Simulation summary

* gas-phase oxidative addition of HI at Ir(hfac)(CO) to form IrH(hfac)I(CO), hfac: hexafluoroacetylacetonate: ωB97X-D3(BJ) Ir partial charge in the first reactant (Hirshfeld scheme) 0.16 e, I–H bond length (reacting bond, second reactant) 1.61 angstrom, I-H Mayer BO (reacting bond, reactant 2) 0.99, q_Hirshfeld(I) in reactant 2 -0.06 e
* gas-phase oxidative addition of HI to IrCl(CO)2 to form IrHClI(CO)2: ωB97X-D3(BJ) Ir partial charge in the first reactant (Hirshfeld scheme) 0.11 e, I–H bond length (reacting bond, second reactant) 1.61 angstrom, I-H Mayer BO (reacting bond, reactant 2) 0.99, q_Hirshfeld(I) in reactant 2 -0.06 e